At the transition-state theory on optB88-vdW//r2SCAN+rVV10 level, methoxo(methyl)bis(methylcyclopentadienyl)hafnium adsorbed on a full inhibitor layer of acetic acid (bound by AcOH → C2H3O2* + ½ H2; 7.4 per nm²), less one molecule per cell, on clean W(110) (1.48 nm² cell) (remark: not checked against measurements; with estimated vibrations) shows a log10[k_des,mol (s⁻¹)] at 150 °C of 11.4 and a log10[k_des,mol (s⁻¹)] at 250 °C of 12.8.

According to transition-state theory on HSE06-D3(BJ)//r2SCAN+rVV10, Si3H8 adsorbed on SiOCH, modeled as methylated amorphous SiO2 with 2.8 Si-CH3 and 1.4 OH per nm² (1.45 nm² cell) (remark: not checked against measurements; one patch of a glass that a learned potential made; the slab may have a lower form) has a log10[k_des,mol (s⁻¹)] at 150 °C of 10.0, a log10[k_des,mol (s⁻¹)] at 250 °C of 11.3, a log10[k_des,mol (s⁻¹)] at 350 °C of 12.1 and a log10[k_des,mol (s⁻¹)] at 450 °C of 12.7.

According to transition-state theory on optB88-vdW//r2SCAN+rVV10, (2,4-dimethylpentadienyl)(ethylcyclopentadienyl)ruthenium adsorbed on a full inhibitor layer of ethanol (bound by EtOH → C2H5O* + ½ H2; 6.7 per nm²), less one molecule per cell, on bare TiN(100) (1.78 nm² cell) (remark: not checked against measurements; with estimated vibrations) has a log10[k_des,mol (s⁻¹)] at 150 °C of 9.4, a log10[k_des,mol (s⁻¹)] at 250 °C of 11.2 and a log10[k_des,mol (s⁻¹)] at 350 °C of 12.4.

According to transition-state theory on optB88-vdW//r2SCAN+rVV10, (cyclopentadienyl)tris(dimethylamido)hafnium adsorbed on a full inhibitor layer of methanethiol (bound by MeSH → CH3S* + ½ H2; 6.3 per nm²) on clean Ru(0001) (1.57 nm² cell) (remark: not checked against measurements; with estimated vibrations) has a log10[k_des,mol (s⁻¹)] at 150 °C of 10.5 and a log10[k_des,mol (s⁻¹)] at 250 °C of 12.2.

At the transition-state theory on r2SCAN+rVV10 level, Mo(CO)6 adsorbed on a full inhibitor layer of butanal (bound by butanal → C4H7O* + ½ H2; 5.9 per nm²), less one molecule per cell, on clean Mo(110) (1.54 nm² cell) (remark: not checked against measurements; with estimated vibrations) shows a log10[k_des,mol (s⁻¹)] at 150 °C of 12.5.

According to transition-state theory on rev-vdW-DF2//r2SCAN+rVV10, tris(dimethylamino)(methyl)silane adsorbed on amorphous Al2O3 with 7.2 OH/nm² (1.11 nm² cell) (remark: not checked against measurements; one patch of a glass that a learned potential made; the slab has a lower form) has a log10[k_des,mol (s⁻¹)] at 150 °C of 11.5.

At the transition-state theory on HSE06-D3(BJ)//r2SCAN+rVV10 level, tetrakis(dimethylamido)hafnium adsorbed on a full inhibitor layer of (dimethylamino)trimethylsilane (bound by SiMe3(NMe2) + H* → SiC3H9* + C2H7N; 3.9 per nm²), less one molecule per cell, on amorphous Ta2O5 with 4.7 OH per nm² (1.27 nm² cell) (remark: not checked against measurements; one patch of a glass that a learned potential made; the slab has a lower form; with estimated vibrations) shows a log10[k_des,mol (s⁻¹)] at 150 °C of 12.1.

According to transition-state theory on rev-vdW-DF2//r2SCAN+rVV10, tetrakis(ethylmethylamido)hafnium adsorbed on a full inhibitor layer of butanethiol (bound by BuSH + OH* → C4H9S* + H2O; 3.3 per nm²) on amorphous HfO2 with 6.7 OH/nm² (1.19 nm² cell) (remark: not checked against measurements; one patch of a glass that a learned potential made; with estimated vibrations) has a log10[k_des,mol (s⁻¹)] at 150 °C of 12.6.

According to transition-state theory on optB88-vdW//r2SCAN+rVV10, HfCl4 adsorbed on a full inhibitor layer of butylphosphonic acid (bound by BuPO3H2 → PC4H10O3* + ½ H2; 5.4 per nm²) on clean Cu(111) (1.48 nm² cell) (remark: not checked against measurements; with estimated vibrations) has a log10[k_des,mol (s⁻¹)] at 150 °C of 12.7.

At the transition-state theory on optB88-vdW//r2SCAN+rVV10 level, tricarbonyl(trimethylenemethane)ruthenium adsorbed on a full inhibitor layer of butylphosphonic acid (bound by BuPO3H2 + OH* → PC4H10O3* + H2O; 3.4 per nm²), less one molecule per cell, on amorphous TiO2 with 4.1 OH/nm² (1.46 nm² cell) (remark: not checked against measurements; a better pose may have been missed; one patch of a glass that a learned potential made; the reference layer relaxed to a lower form; with estimated vibrations) shows a log10[k_des,mol (s⁻¹)] at 150 °C of 10.5, a log10[k_des,mol (s⁻¹)] at 250 °C of 11.9 and a log10[k_des,mol (s⁻¹)] at 350 °C of 12.8.

According to transition-state theory on rev-vdW-DF2//r2SCAN+rVV10, tricarbonyl(trimethylenemethane)ruthenium adsorbed on a full inhibitor layer of trimethoxy(propyl)silane (bound by Si(nPr)(OMe)3 → SiC5H13O2* + CH3O*; 1.3 per nm²) on bare TiSi2 (C54) (001) (1.57 nm² cell) (remark: not checked against measurements; the slab has a lower form; with estimated vibrations) has a log10[k_des,mol (s⁻¹)] at 150 °C of 12.6.

At the transition-state theory on HSE06-D3(BJ)//r2SCAN+rVV10 level, MoO2Cl2 adsorbed on a full inhibitor layer of (dimethylamino)trimethylsilane (bound by SiMe3(NMe2) + H* → SiC3H9* + C2H7N; 2.0 per nm²) on β-Si3N4(0001) surface with OH and NH densities of 6.0 and 6.0 nm⁻², respectively (1.50 nm² cell) (remark: not checked against measurements; the slab has a lower form; with estimated vibrations) shows a log10[k_des,mol (s⁻¹)] at 250 °C of 13.0.

At the transition-state theory on optB88-vdW//r2SCAN+rVV10 level, (dimethylamino)trimethylsilane adsorbed on Si(100)-(2×1) with two Cl per dimer, one on each dimer atom (1.18 nm² cell) (remark: not checked against measurements) shows a log10[k_des,mol (s⁻¹)] at 150 °C of 10.7, a log10[k_des,mol (s⁻¹)] at 250 °C of 11.9 and a log10[k_des,mol (s⁻¹)] at 350 °C of 12.7.

According to transition-state theory on optB88-vdW//r2SCAN+rVV10, HfCl4 adsorbed on a full inhibitor layer of acetylacetone (enol) (bound by Hacac + OH* → C5H7O2* + H2O; 2.8 per nm²) on Cu2O(100) with 5.6 bridging OH/nm² (model of native copper oxide) (1.43 nm² cell) (remark: not checked against measurements; with estimated vibrations) has a log10[k_des,mol (s⁻¹)] at 150 °C of 12.4.